Computed values

1. amorphous In-Ga-Zn oxide (In:Ga:Zn = 5:1:3), O atom (bonded to 3 In and 1 Zn; 2.95 Å from the defect) at interstitial H (charge -1; as a hydroxyl; nearest metals Zn at 2.4 Å, Zn at 2.4 Å, In at 2.7 Å, In at 2.7 Å and Ga at 2.7 Å): DFT (r2SCAN) (remark: not checked against measurements; a learned potential made the glass; it may ionize in a larger cell; metals trap two of the electrons, and in HSE06 such forms are almost never as stable as charge +1; without the cell's charged background, about 0.2 eV higher per unit of positive charge; with the core hole its sign may differ) O 1s XPS binding energy shift (initial-state approximation) referenced to the mean of all O sites in the defect-free film 0.09 eV, initial-state O 1s core-level binding energy shift relative to the same atom in the defect-free structure 0.11 eV
2. amorphous form of InGaZnO4, O atom (bonded to 1 In and 2 Ga; 3.21 Å from the defect) at an O vacancy (charge +2; the missing O was bonded to 2 In and 1 Ga; nearest metals In at 2.3 Å, Ga at 2.9 Å, In at 3.0 Å, Ga at 3.7 Å and Ga at 3.8 Å): DFT (r2SCAN) (remark: not checked against measurements; a learned potential made the glass; without the cell's charged background, about 0.2 eV higher per unit of positive charge; with the core hole its sign may differ) O 1s XPS binding energy shift (initial-state approximation) referenced to the mean of all O sites in the defect-free film -0.01 eV, initial-state O 1s core-level binding energy shift relative to the same atom in the defect-free structure -0.01 eV
3. amorphous In-Ga-Zn-O (In:Ga:Zn = 1:3:2), O atom (bonded to 1 In, 1 Ga and 2 Zn; 3.37 Å from the defect) at an O vacancy holding one H (charge +1; as H on metal; the missing O was bonded to 1 In and 2 Ga; nearest metals Ga at 1.8 Å, In at 2.1 Å, Ga at 2.8 Å, Ga at 3.2 Å and Ga at 3.2 Å): DFT (r2SCAN) (remark: not checked against measurements; a learned potential made the glass; without the cell's charged background, about 0.2 eV higher per unit of positive charge; with the core hole its sign may differ) O 1s XPS binding energy shift (initial-state approximation) referenced to the mean of all O sites in the defect-free film 0.57 eV, initial-state O 1s core-level binding energy shift relative to the same atom in the defect-free structure -0.11 eV
4. amorphous In-Ga-Zn-O (In:Ga:Zn = 5:1:6), O atom (bonded to 2 In and 2 Zn; 3.75 Å from the defect) at an O vacancy (charge 0; the missing O was bonded to 1 In and 3 Zn; nearest metals In at 1.5 Å, Zn at 1.8 Å, Zn at 1.9 Å, Zn at 2.6 Å and Zn at 3.0 Å): DFT (r2SCAN) (remark: not checked against measurements; a learned potential made the glass; with the core hole its sign may differ) O 1s XPS binding energy shift (initial-state approximation) referenced to the mean of all O sites in the defect-free film -0.01 eV, initial-state O 1s core-level binding energy shift relative to the same atom in the defect-free structure 0.03 eV
5. amorphous In-Ga-Zn-O (In:Ga:Zn = 1:1:2), O atom (bonded to 1 In and 3 Zn; 3.04 Å from the defect) at an O vacancy holding two H (charge +2; as one H on metal and a hydroxyl; the missing O was bonded to 2 In and 2 Zn; nearest metals Zn at 1.8 Å, In at 2.1 Å, In at 2.4 Å, Zn at 3.0 Å and Ga at 3.4 Å): DFT (r2SCAN) (remark: not checked against measurements; a learned potential made the glass; without the cell's charged background, about 0.2 eV higher per unit of positive charge; with the core hole its sign may differ) O 1s XPS binding energy shift (initial-state approximation) referenced to the mean of all O sites in the defect-free film 0.36 eV, initial-state O 1s core-level binding energy shift relative to the same atom in the defect-free structure -0.06 eV
6. amorphous indium zinc oxide with an atomic In:Zn ratio of 2:1, O atom (bonded to 3 In and 1 Zn; 2.74 Å from the defect) at an O vacancy holding one H (charge -1; as H on metal; the missing O was bonded to 3 In; nearest metals In at 2.0 Å, In at 2.0 Å, In at 2.2 Å, In at 3.3 Å and In at 3.8 Å): DFT (r2SCAN) (remark: not checked against measurements; a learned potential made the glass; the structure isn't a minimum in HSE06; it may ionize in a larger cell; metals trap two of the electrons, and in HSE06 such forms are almost never as stable as charge +1; includes a lasting rearrangement of the glass; without the cell's charged background, about 0.2 eV higher per unit of positive charge; with the core hole its sign may differ) O 1s XPS binding energy shift (initial-state approximation) referenced to the mean of all O sites in the defect-free film 0.49 eV, initial-state O 1s core-level binding energy shift relative to the same atom in the defect-free structure 0.07 eV
7. amorphous In-Ga-Zn-O (In:Ga:Zn = 2:1:1), O atom (neighbours Ga at 1.82 Å (which has 4 O), In at 2.13 Å (6 O), In at 2.31 Å (5 O); 2.36 Å from the defect) at an O vacancy (charge 0; the missing O was bonded to 2 Ga and 1 Zn; nearest metals Ga at 1.4 Å, Ga at 1.5 Å, Zn at 2.1 Å, Ga at 2.8 Å and Ga at 3.7 Å): DFT (r2SCAN) (remark: not checked against measurements; a learned potential made the glass; with the core hole its sign may differ) O 1s XPS binding energy shift (initial-state approximation) referenced to the mean of all O sites in the defect-free film 0.18 eV, initial-state O 1s core-level binding energy shift relative to the same atom in the defect-free structure 0.50 eV
8. amorphous indium gallium oxide with an atomic In:Ga ratio of 3:1, O atom (bonded to 2 In and 1 Ga; 2.53 Å from the defect) at an O vacancy holding two H (charge 0; as two H on metals; the missing O was bonded to 1 In and 2 Ga; nearest metals Ga at 1.9 Å, Ga at 2.0 Å, In at 2.3 Å, In at 3.2 Å and Ga at 3.2 Å): DFT (r2SCAN) (remark: not checked against measurements; a learned potential made the glass; with the core hole its sign may differ) O 1s XPS binding energy shift (initial-state approximation) referenced to the mean of all O sites in the defect-free film -0.11 eV, initial-state O 1s core-level binding energy shift relative to the same atom in the defect-free structure -0.02 eV